Computed values

## cubic Nb3W(110) surface [No. 225]
r2SCAN+rVV10 results
γ_surf: 2.81 J/m^2